* electron-impact cracking of Mn(NH2)(CO)3 gas to Mn(NH2)(CO)2⁺ + CO + 2e⁻: CCSD(T)//ωB97X-D3(BJ) (remark: not checked against measurements; a large triples correction) thermochemical threshold at 0 K 7.85 eV
* MgZnO2 (Pmc21), Na on Zn's site, an ordered alloy: r²SCAN with HSE06 band edges + a polaron self-interaction correction (remark: the host's gap may be too narrow; this method missed its lab check) acceptor ionization energy (0/1-) 1.19 eV, (0/1-) thermodynamic transition level below the conduction band edge 2.68 eV
* zircon-type HfSiO4, vacancy-Ti pair (V_Hf–Ti_Hf), charge 0, atom: Hf with 7 O at 1.96 to 2.23 Å, 3.7 Å from the defect: r2SCAN net Bader charge on Hf in the ground state 2.72 e, change in Hf Bader charge relative to the perfect crystal -0.02 e
* pristine Cu(111), N atom (bonded to 2 C and Zr; N-C 1.44 to 1.45 Å, N-Zr 2.05 Å) of intact adsorbed Zr(NMe2)4, adsorption density 0.67 nm⁻²: r²SCAN+rVV10 Δz above the uppermost heavy atom of the adsorbate-free surface 3.0 Å
* ordered Hf0.5Zr0.5O2 (Pc, No. 7), Ti-Ga pair (Ti_Hf–Ga_Hf), polar orthorhombic phase, Hf and Zr in alternate (001) planes, charge 0, spin 1/2, about C1 symmetry, nucleus: Ti with 7 O at 1.85 to 2.38 Å, part of the defect, 1.85 Å from the atom with the most spin: r²SCAN on HSE06 geometries (remark: transition-metal guests' couplings missed their lab check; a lower, rearranged state exists; much of the isotropic part may be the PAW potential's error; the orbital term is left out, and may be large; in a test radical the isotropic part was over 25% off the all-electron value) A_iso(⁴⁷Ti) 5.77 MHz
* OH-covered β-Ga2O3(010) (terminal hydroxyl density 5.8 nm⁻², bridging hydroxyl density 5.8 nm⁻²), O atom (in HO2; bonded to H and O) of the adsorbed product of the step OH* + H2O2 → OOH* + H2O, adsorption density 0.73 nm⁻²: r²SCAN+rVV10 (remark: the product may have lower forms) O-H bond distance 0.97 Å, length of the O–O bond 1.46 Å, Δz above the uppermost heavy atom of the adsorbate-free surface 0.2 Å
* borosilicate glass with four B to 15 Si (modelled as Si30B8O72), reaction Si-O + H2 → Si-H + H-O of one molecule with one Si-O bond, at one 1.63 Å bond picked as typical, with the attacked Si bonded to 4 O, and the leaving O to 2 Si at an angle of 126° to the bond, at the transition state: r²SCAN+rVV10 (remark: the glass is a bond-switching model) wavenumber of the imaginary mode with the remaining glass immobilised 971 1/cm, separation between the Si under attack and the departing O 1.85 Å, distance between the attacked Si and the attacking H of the molecule 1.66 Å, interatomic distance between the reacting molecule's attacking H and the migrating H 1.17 Å, d(O_leaving–H_transferred) 1.10 Å
* reaction Ru(EtCp)(dmpd)* + O* → Ru(CH3C(CH2)CHC(CH2)CH2)(EtCp)* + OH* on Ru(10-15) precovered with 5.9 O per nm², 1.69 nm² cell, dmpd: 2,4-dimethylpentadienyl: r²SCAN+rVV10//rev-vdW-DF2 (remark: the same calculation in rev-vdW-DF2 missed its lab check on clean surfaces' barriers; the layer rearranges into a higher form than its reference, and a lower one may exist; the barrier may be far too high, as the path may not begin at the reactant's lowest pose; the search may have missed a lower arrangement of the layer) E_act vs. separately adsorbed reactants 2.29 eV
* gaseous CoCp(CO)(CNMe)⁺, doublet, cation of: carbonyl(cyclopentadienyl)(methyl isocyanide)cobalt: ωB97X-D3(BJ) minimum center–ligand bond length r(Co–C) 1.843 Å, longest Co(center)–C(ligand) distance 2.141 Å, C–Co–C interatomic angle 99 degrees, smallest angle between the Co–C and Co–Cp vectors 127 degrees, C-Co-Cp angle (max.) 128 degrees
* bare Ge(111), with adatoms and rest atoms (2×2), etch step CH2F2(g) → CH2F (on 1 Ge) + F (on 1 Ge) (CH2F2 breaking its C-F bond), computational cell spanning 1.66 nm² in the surface plane: RPBE//r²SCAN+rVV10 (remark: not checked against measurements) ΔE‡ relative to the adsorbed reactants 1.34 eV, TS energy relative to isolated reactants 1.43 eV, ΔE‡_rev 2.33 eV, Ea,overall (largest value of later-state energy minus earlier-state energy) 1.43 eV
* gaseous WCl5(NiPr2), name: pentachloro(diisopropylamido)tungsten: G0W0@ωB97X-D3(BJ)//ωB97X-D3(BJ) (remark: not checked against measurements) binding energy of occupied level 19, counted from the highest, with levels of like energy grouped 16.0 eV, binding energy of occupied level 20, counted from the highest, with levels of like energy grouped 17.4 eV, binding energy of occupied level 21, counted from the highest, with levels of like energy grouped 19.0 eV, binding energy of occupied level 22, counted from the highest, with levels of like energy grouped 20.6 eV, binding energy of occupied level 23, counted from the highest, with levels of like energy grouped 22.8 eV, binding energy of occupied level 24, counted from the highest, with levels of like energy grouped 23.2 eV
* reaction HCOOH* → HCO* + OH* on Rh(211) precovered with 1.7 hfac per nm², 1.78 nm² cell, hfac: hexafluoroacetylacetonate: harmonic transition-state theory on r²SCAN+rVV10//rev-vdW-DF2 (remark: the same calculation in rev-vdW-DF2 missed its lab check on clean surfaces' barriers; the layer has a lower arrangement that the search missed; the search may have missed a lower arrangement of the layer; any barrier to entering the layer is left out; the slab's lower magnetic state isn't used) log10 of the reactive sticking coefficient at 300 °C, neglecting site blocking by the layer -0.1
* low-cristobalite SiO2 (101) facet terminated by single silanols at 4.9/nm², C atom (in C10H10O3Sc; bonded to H, 2 C and Sc; C-C 1.47 to 1.52 Å, C-Sc 2.31 Å) of the adsorbed product of the step O-Sc(C5H5)2* + O3 → O-Sc(C5H5)(C5H5O3)* (earlier: ScCp3 binds at O-H and loses Cp as CpH), adsorption density 0.61 nm⁻²: r²SCAN on r²SCAN+rVV10 geometries (remark: the product may have lower forms) net Bader charge of the carbon atom in the ground state -0.31 e, q_Bader(C) with the core hole (hole charge included) -1.15 e, change in adsorbate Bader electron population from the ground state to the core-hole state (overestimates electron transfer) 0.11
* Hf0.5Zr0.5O2:(Y,F) in the polar Pca2₁ phase, 3.12% cation-site Y and 1.56% anion-site F, stress-free, one Zr16Hf15YO63F SQS, monodomain, 1 = long axis, 3 = polarization direction with fluorite as the nonpolar reference: r²SCAN+rVV10 clamped-ion contribution to the piezoelectric constant e33 0.62 C/m2, ionic contribution to the piezoelectric coefficient e33 -2.12 C/m2, C33 (clamped-ion) 432 GPa
* interstitial Zn near the interface of amorphous Al2O3 on amorphous InGa3Zn2O8, 4.8 Å into the amorphous Al2O3 from interface 2, bonded to 4 O at charge +2: HSE06 (remark: one site in one model; shallow levels aren't counted) stable charge state q for any EF in the a-InGa3Zn2O8 gap 2 e
* a-InZnO (In:Zn = 1:5), Zn atom (bonded to 5 O; to 4 O without the defect; 2.28 Å from the defect) at interstitial H (charge -1; as a hydroxyl; nearest metals Zn at 2.3 Å, Zn at 2.5 Å, Zn at 2.5 Å, Zn at 2.5 Å and In at 2.8 Å): r2SCAN (remark: not checked against measurements; a learned potential made the glass; it may ionize in a larger cell; metals trap two of the electrons, and in HSE06 such forms are almost never as stable as charge +1; includes a lasting rearrangement of the glass; without the cell's charged background, about 0.2 eV higher per unit of positive charge; with the core hole its sign may differ) ΔEB(Zn 1s, initial state) with respect to the pristine-film Zn average -0.15 eV, defect-induced initial-state shift in the Zn 1s binding energy of the same atom -0.23 eV
* initially bare ZrN(100), after adsorbing 4.8 H per nm², removal of one surface atom as Zr(g), 0.84 nm² cell: r²SCAN+rVV10 (remark: not checked against measurements; a rebuilt layer, which a real surface needn't reach; an upper bound) ΔE_removal at the most favorable site found, with any ligands drawn from the surface 9.20 eV
* amorphous In-Ga-Zn oxide (In:Ga:Zn = 5:1:3), In atom (bonded to 5 O; to 6 O without the defect; 2.15 Å from the defect) at an O vacancy (charge 0; the missing O was bonded to 1 In, 1 Ga and 1 Zn; nearest metals Ga at 1.4 Å, Zn at 1.6 Å, In at 2.1 Å, Zn at 3.3 Å and Zn at 3.4 Å): HSE06 on r²SCAN geometries (remark: such values missed their lab check, which had only other elements; a learned potential made the glass) ¹¹⁵In NQCC (C_Q) 266 MHz
* β-Si3N4(0001) terminated with 6.0 NH2 and 6.0 NH groups per nm², reaction N-H* + Sb(NMe2)3 → N-Sb(NMe2)2* + HNMe2 (first ligand exchange), cell cross-section 1.50 nm² parallel to the surface: transition-state theory on rev-vdW-DF2//r²SCAN+rVV10 (remark: r2SCAN+rVV10 missed its lab check on barriers) log10 of the surface reaction rate constant in s⁻¹, starting from the adsorbed state, at 100 °C 2.6, log10 of the surface reaction rate constant in s⁻¹, starting from the adsorbed state, at 200 °C 4.6, log10 of the surface reaction rate constant in s⁻¹, starting from the adsorbed state, at 300 °C 5.9, log10 of the surface reaction rate constant in s⁻¹, starting from the adsorbed state, at 400 °C 6.9
* W(CH3)(CH)* → W(CH3)* + CH* on W(110): harmonic transition-state theory on rev-vdW-DF2 (remark: this method missed its lab check on barriers) log10 kf(200 °C) in s⁻¹ 4.5, log10 kf(300 °C) in s⁻¹ 6.3, log10 kf(400 °C) in s⁻¹ 7.5, 300 °C reverse rate constant per site at unit coverages, log10(k/s⁻¹) 6.1
* the reaction SiHCl3* → SiHCl2* + Cl* on Si-terminated CoSi2(111) precovered with 1.3 iPr-amd per nm², 1.49 nm² cell, iPr-amd: N,N'-diisopropylacetamidinate: RPBE//rev-vdW-DF2 (remark: the clean surface's cell may differ in width; it binds differently on the clean surface) transition-state energy relative to that on the clean surface, both referenced to the gas phase 0.84 eV
* third transition structure along the aqueous pathway for NH3-facilitated Si–N scission by water in silicon nitride modeled as a Si(NH2)2F-N(SiH3)2 cluster, 3 further explicit waters, etchant at 1 mol/L, associative path; at this point: H transfer: B3LYP-D4/C-PCM Si–N distance to the leaving group 1.769 Å, magnitude of the imaginary wavenumber 1087 1/cm
* SiFI(ads) → SiF(ads) + I(ads) on clean Si-terminated ZrSi2(021), axes c < a < b: RPBE//rev-vdW-DF2 intrinsic activation energy of the surface step, from the adsorbed reactant 0.38 eV
* α-Ga2O3 (R-3c) with W on 6.25% of the Ga sites (2.6×10²¹ cm⁻³), periodic array of neutral dopants, at the undoped r2SCAN lattice, no spin-orbit coupling: r2SCAN (remark: not checked against measurements) ΔEV on doping (host-core aligned) -0.086 eV, remaining spectral weight at the top of the valence band 94 %, projection of the VBM state onto W 0.3 %, exchange splitting of the valence band maximum (minority minus majority spin) 0.026 eV